Cs2MnCl4 (I4/mmm): calculated and measured properties

Curie-Weiss temperature: calculated: r2SCAN+U+rVV10 fit to orders -110 K | lab: -140 K (α (low-temperature, K2NiF4 type), uncertainty 10 K)
Néel temperature: calculated: r2SCAN+U+rVV10 fit to orders, Monte Carlo 41 K | lab: 52 K (tetragonal)